compound; case; method; remark; equivalent single-line IR intensity of the bleach (peak-height basis, per cell) [km/mol]
Si(001)-2×1 surface with an Ge top layer, clean apart from the reacting site; loss peak (mostly the antisymmetric Si-H stretch of SiH2 bonded to two Ge) in the infrared difference spectrum (after less before, reacting groups only, field normal to the surface, 20 cm-1 line width) of the step SiH2* → SiH* + H* (bridging neighbouring atoms of two dimers in one row (Ge and Ge)), cell area 2.4 nm²; r²SCAN+rVV10; "not checked against measurements; the product may have lower forms"; 36
hydroxylated m-HfO2(-111) with 2.3 terminal and 2.3 bridging OH groups per nm²; loss peak (mostly the O-H stretch of hydrogen-bonded OH bonded to two Hf) in the infrared difference spectrum (after less before, reacting groups only, field normal to the surface, 20 cm-1 line width) of the step O-H* + Ru(EtCp)(dmpd) → O-Ru(EtCp)* + Hdmpd (dmpd = 2,4-dimethylpentadienyl), cell area 1.3 nm²; r²SCAN+rVV10; "not checked against measurements; the product may have lower forms"; 37
Mo(110) with no preadsorbed species; loss peak (mostly the umbrella of CH3 bonded to Si) in the infrared difference spectrum (after less before, reacting groups only, field normal to the surface, 20 cm-1 line width) of the step Cl* + SiMe3* → SiMe3Cl (earlier: SiMe3Cl dissociates at its bond to Cl), cell area 1.1 nm²; r²SCAN+rVV10; "not checked against measurements; the product may have lower forms"; 1.9
amorphous SiO2 with 4.1 OH/nm²; "loss peak (mostly the symmetric C-H stretch of CH2 bonded to two C) in the infrared difference spectrum (after less before, reacting groups only, field normal to the surface, 20 cm-1 line width) of the step O-H* + O-Ru(EtCp)* → (O)2Ru* + EtCpH (earlier: Ru(EtCp)(dmpd) binds at O-H and loses dmpd as Hdmpd; dmpd = 2,4-dimethylpentadienyl), cell area 1.5 nm²"; r²SCAN+rVV10; "not checked against measurements; one small patch, and a learned potential made the glass; the product may have lower forms"; 4.6
bare Rh(111); loss peak (mostly the O-C stretch of CH3 bonded to O) in the infrared difference spectrum (after less before, reacting groups only, field normal to the surface, 20 cm-1 line width) of the step OMe* + H* → MeOH (earlier: MeOH dissociates at a bond to H), 1.0 nm² cell; r²SCAN+rVV10; "not checked against measurements; the product may have lower forms"; 58
H-terminated Ge(001)-(2×1); "loss peak (mostly the symmetric Ge-H stretch of GeH2 bonded to two Ge) in the infrared difference spectrum (after less before, reacting groups only, field normal to the surface, 20 cm-1 line width) of the step H* + H* → H2(g) (with both atoms from the first of two neighbouring top atoms that aren't dimerised (GeH-H and GeH-H); each site atom also has an outer H), cell area 2.6 nm²"; r²SCAN+rVV10; "not checked against measurements; the product may have lower forms"; 9.2
bare Ru(0001); loss peak (mostly the umbrella of CH3 bonded to Ru and Si) in the infrared difference spectrum (after less before, reacting groups only, field normal to the surface, 20 cm-1 line width) of the step SiMe3* → SiMe2* + Me* (earlier: SiMe3(NMe2) dissociates at its bond to NMe2), 1.0 nm² cell; r²SCAN+rVV10; "not checked against measurements; the product may have lower forms"; 1.8
amorphous InGaZnO4 with 6.9 OH/nm²; "loss peak (mostly the Si-H stretch of SiH3 bonded to O; the lower in wavenumber of 2 such) in the infrared difference spectrum (after less before, reacting groups only, field normal to the surface, 20 cm-1 line width) of the step O-H* + O-SiH3* → (O)2SiH2* + H2 (earlier: SiH3(NiPr2) binds at O-H and loses NiPr2 as HNiPr2), cell area 1.2 nm²"; r²SCAN+rVV10; "not checked against measurements; one small patch, and a learned potential made the glass; the product may have lower forms"; 32
a-Si3N4 with NH2 and NH surface densities of 4.3 and 4.3 nm⁻²; "loss peak (mostly the scissor of NH2 bonded to Si; the higher in wavenumber of 2 such) in the infrared difference spectrum (after less before, reacting groups only, field normal to the surface, 20 cm-1 line width) of the step N-H* + SiMe3(NMe2) → N-SiMe3* + HNMe2, cell area 1.2 nm²"; r²SCAN+rVV10; "not checked against measurements; one small patch, and a learned potential made the glass; the product may have lower forms"; 41